Computed values

crystal & system & theory & remark & initial-state O 1s binding-energy shift (relative to its element's mean in the defect-free film) [eV] & initial-state O 1s binding-energy shift (relative to the same atom without the defect) [eV] \\
\hline
amorphous InGaZnO$_{4}$ generated with a cooling rate of 3 K/ps & O atom (bonded to 1 In, 1 Ga and 1 Zn; 3.24 Å from the defect) at interstitial H (charge +1; as a hydroxyl; nearest metals In at 2.3 Å, Zn at 2.4 Å, Zn at 2.4 Å, Ga at 2.7 Å and In at 2.8 Å) & DFT-r2SCAN & not checked against measurements; a learned potential made the glass; includes a lasting rearrangement of the glass; without the cell's charged background, about 0.2 eV higher per unit of positive charge; with the core hole its sign may differ & 0.12 & -0.06 \\
amorphous In-Ga-Zn-O (In:Ga:Zn = 5:1:3) & O atom (neighbours Zn at 1.95 Å (which has 4 O), In at 2.14 Å (6 O), In at 2.17 Å (5 O), In at 2.19 Å (6 O); 2.89 Å from the defect) at an O vacancy holding two H (charge 0; as two H on metals; the missing O was bonded to 2 In and 1 Zn; nearest metals In at 2.1 Å, In at 2.1 Å, Zn at 2.2 Å, In at 3.2 Å and Zn at 3.2 Å) & DFT-r2SCAN & not checked against measurements; a learned potential made the glass; with the core hole its sign may differ & -0.09 & -0.61 \\
amorphous In-Ga-Zn-O (In:Ga:Zn = 4:1:1) & O atom (bonded to 2 In and 2 Ga; 2.62 Å from the defect) at an O vacancy holding one H (charge -1; as H on metal; the missing O was bonded to 2 In and 2 Ga; nearest metals Ga at 1.8 Å, Ga at 2.2 Å, In at 2.3 Å, In at 2.3 Å and Ga at 3.4 Å) & DFT-r2SCAN & not checked against measurements; a learned potential made the glass; the structure isn't a minimum in HSE06; it may ionize in a larger cell; metals trap two of the electrons, and in HSE06 such forms are almost never as stable as charge +1; without the cell's charged background, about 0.2 eV higher per unit of positive charge; with the core hole its sign may differ & 0.40 & 0.00 \\
amorphous In-Ga-Zn-O (In:Ga:Zn = 2:1:1) & O atom (bonded to 4 In; 2.78 Å from the defect) at interstitial H (charge +1; as a hydroxyl; nearest metals Zn at 2.5 Å, In at 2.5 Å, In at 2.6 Å, Ga at 2.7 Å and In at 3.1 Å) & DFT-r2SCAN & not checked against measurements; a learned potential made the glass; without the cell's charged background, about 0.2 eV higher per unit of positive charge; with the core hole its sign may differ & 0.15 & 0.27 \\
a-In-Ga-O (cation ratio In:Ga = 1:2) & O atom (bonded to 4 Ga; 3.10 Å from the defect) at interstitial H (charge +1; as a hydroxyl; nearest metals Ga at 2.5 Å, Ga at 2.5 Å, Ga at 2.7 Å, Ga at 3.3 Å and Ga at 3.5 Å) & DFT-r2SCAN & not checked against measurements; a learned potential made the glass; without the cell's charged background, about 0.2 eV higher per unit of positive charge; with the core hole its sign may differ & 0.12 & 0.17 \\
a-In-Zn-O (cation ratio In:Zn = 1:1) & O atom (bonded to 3 In and 1 Zn; 2.76 Å from the defect) at an O vacancy holding two H (charge +2; as one H on metal and a hydroxyl; the missing O was bonded to 4 In; nearest metals In at 2.0 Å, In at 2.1 Å, In at 2.4 Å, In at 2.6 Å and In at 3.5 Å) & DFT-r2SCAN & not checked against measurements; a learned potential made the glass; without the cell's charged background, about 0.2 eV higher per unit of positive charge; with the core hole its sign may differ & 0.03 & 0.30 \\
amorphous In-Ga-Zn-O (In:Ga:Zn = 1:3:2) & O atom (bonded to 2 In and 1 Ga; 3.90 Å from the defect) at interstitial H (charge +1; as a hydroxyl; nearest metals Zn at 2.4 Å, Zn at 2.5 Å, In at 2.6 Å, Zn at 2.7 Å and Zn at 3.0 Å) & DFT-r2SCAN & not checked against measurements; a learned potential made the glass; without the cell's charged background, about 0.2 eV higher per unit of positive charge; with the core hole its sign may differ & -0.24 & 0.18 \\
amorphous In-Ga-Zn-O (In:Ga:Zn = 3:1:2) & O atom (bonded to 3 In and 1 Zn; 3.68 Å from the defect) (the lower in shift of 2 such) at interstitial H (charge -1; as a hydroxyl; nearest metals Zn at 2.3 Å, In at 2.4 Å, In at 2.7 Å, In at 2.8 Å and In at 3.0 Å) & DFT-r2SCAN & not checked against measurements; a learned potential made the glass; metals trap two of the electrons, and in HSE06 such forms are almost never as stable as charge +1; includes a lasting rearrangement of the glass; without the cell's charged background, about 0.2 eV higher per unit of positive charge; with the core hole its sign may differ & -0.02 & 0.49 \\
a-In-Ga-O (cation ratio In:Ga = 1:1) & O atom (bonded to 4 In; 2.69 Å from the defect) at an O vacancy holding two H (charge 0; as two H on metals; the missing O was bonded to 2 In and 1 Ga; nearest metals Ga at 1.9 Å, In at 2.1 Å, In at 2.2 Å, Ga at 3.6 Å and In at 3.7 Å) & DFT-r2SCAN & not checked against measurements; a learned potential made the glass; with the core hole its sign may differ & 0.28 & 0.14 \\